When HgCd2S3 (Cmc21, no. 36) is calculated with r2SCAN+rVV10 shifted to the HSE06 gap, the n_∞ is 2.44, the electronic part of the relative permittivity (ε_el) is 5.96, the optical constant n at 589 nm is 2.64, the birefringence Δn at long wavelengths is 0.010, the birefringence at 589 nm is 0.046 and the photon energy at which the direct absorption coefficient reaches 1 μm⁻¹ is 1.64 eV.
When Pd2RhS4 (Imma) is calculated with r2SCAN, the palladium 4d occupation number per atom is 8.8, the centroid of the occupied Pd 4d PDOS (E_F = 0) is -3.49 eV, the rhodium 4d occupation number per atom is 7.8, the centroid of the occupied Rh 4d PDOS (E_F = 0) is -2.98 eV, the sulfur 3p occupation number per atom is 4.4 and the centroid of the occupied S 3p PDOS (E_F = 0) is -4.17 eV.
When CuHgF4 (I4/mcm, no. 140) is calculated with r2SCAN+U, the nearest-neighbour Cu–F distance is 1.90 Å and the nearest-neighbour Hg–F distance is 2.39 Å.
When Cu2AgAu4 (Pbam, no. 55) is calculated with r2SCAN, the average net Bader charge per Cu atom is 0.35 e, the average net Bader charge per Ag atom is 0.20 e and the average net Bader charge per Au atom is -0.22 e.
When Pd6AuGa2 (Fmmm, no. 69) is calculated with r2SCAN, the mean interband ε″ (800–2500 nm) is 29.
When the 119Sn Mössbauer spectrum of TlMnSnBr5 (C2/c, no. 15) is calculated with r2SCAN+rVV10, the δ(Sn) relative to CaSnO3 or SnO2 is 4.22 mm/s, the QS(Sn) is 0.67 mm/s, the electric field gradient V_zz at Sn is -8.10 ×10²¹ V/m² and the electric field gradient asymmetry η at the tin nucleus is 0.07.
When Ag2InGaTe2Se2 (C2, no. 5) is calculated with r2SCAN+rVV10, the C11 is 77.7 GPa, the C12 is 44.1 GPa, the C13 is 32.1 GPa, the C22 is 58.7 GPa, the C23 is 44.6 GPa and the C33 is 74.4 GPa.
We ran r2SCAN on Ca2Cu3ZnSi4 (P-4m2, no. 115) and found that its reflectance trough wavelength is 710 nm and its reflectance at the dip is 42 %.
We ran r2SCAN+U shifted to the HSE06 gap on Tl2NiTiO6 (C2/m, no. 12) and found that its refractive index at 589 nm for light polarized almost perpendicular to the bc plane is 2.68, its refractive index along the b axis at 589 nm is 2.69 and its refractive index (589 nm, 3° from c) is 2.88.
When SrPuBr4 (R-3m, no. 166) is calculated with r2SCAN+rVV10, the hole effective mass in the ab plane is 5.2 m₀.
When Sr2SmSbO6 (P21/c) is calculated with r2SCAN (remark: 4f levels left out), the band-gap shift per unit pressure is 59.3 meV/GPa, the theoretical change in band gap per unit volumetric strain is -8.34 eV, the theoretical logarithmic volume derivative of the minimum direct bandgap is -8.97 eV and the bulk modulus (K) is 141 GPa.
We ran r2SCAN on K2S2O8 (P-1) and found that its bulk modulus (K) is 18.6 GPa.
We ran r2SCAN on LaFe2In (Pmma, no. 51) and found that its indium 5s occupation number per atom is 1.2, its centroid of the occupied In 5s PDOS (E_F = 0) is -5.74 eV, its indium 5p occupation number per atom is 2.2 and its centroid of the occupied In 5p PDOS (E_F = 0) is -2.05 eV.
We ran r2SCAN on Sc5AlSn3 (P63/mcm, no. 193) and found that its formation energy per atom is -0.66 eV atom⁻¹.
We ran r2SCAN on Sc2Ir2Ga (Immm, no. 71) and found that its V/N is 17.7 A^3/atom.
We ran r2SCAN on ThAsS (P4/nmm, no. 129) and found that its interband part of Im ε(ω) at a photon energy of 3 eV is 7.7 and its interband part of Im ε(ω) at a photon energy of 5 eV is 12.